[r2SCAN+rVV10] wurtzite Al0.75Sc0.25N with 2.08% Zn and 2.08% Si on the cation sublattice, fully relaxed Al34Sc12SiZnN48 supercell, one special quasi-random structure: cell volume normalised by the number of cation sites = 22.45 Å^3, ratio of lattice constants c/a = 1.559, average internal cell parameter u, in units of c = 0.3897
[hybrid DFT (HSE06)] an O vacancy with added H near the interface of amorphous Al2O3 on amorphous InGa3Zn2O8, 1.2 Å into the amorphous Al2O3 from interface 1 (remark: one site in one model; includes a wider rearrangement of the stack; not checked against measurements): dissociation energy for release of a free H atom, defect charge q = +1 in both initial and final states = 3.39 eV
[DFT (r2SCAN)] non-crystalline In2O3, In atom (bonded to 6 O; 2.51 Å from the defect) at interstitial H (charge -1; as H on metal; nearest metals In at 1.8 Å, In at 2.0 Å, In at 2.5 Å, In at 3.3 Å and In at 3.7 Å) (remark: such values missed their lab check, which had only other elements; a learned potential made the glass; usually not the lowest form at this charge; the sign means little, as η is near 1): quadrupole coupling constant C_Q of ¹¹⁵In = -202 MHz, quadrupolar asymmetry parameter ηQ = 0.91
[TASK] near-interfacial V_O defect with one N atom added, a-HfO2 on a-InGaZn4O7, depth in a-HfO2 = 0.2 Å, relative to interface 1 (remark: one site in one model; a metastable level in HSE06; the glass itself may hold the carrier; includes a wider rearrangement of the stack; the same calculation in HSE06 missed its lab check): (+2/+1) charge transition level above the VBM of amorphous InGaZn4O7 = 1.41 eV, (+1/0) charge transition level above the VBM of amorphous InGaZn4O7 = 0.85 eV